Simulation summary

Calculations on a neutral vacancy on the aluminum sublattice in AlCuLaSi2 (I-4m2) (25-atom cell) with r²SCAN yield a DOS within ~0.4 eV of EF of 0.412 states/eV per atom.

Calculations on Zr8Zn7Cu (Fd-3m) (far pair) with GGA-PBEsol yield a DOS within ~0.4 eV of EF of 0.672 states/eV per atom.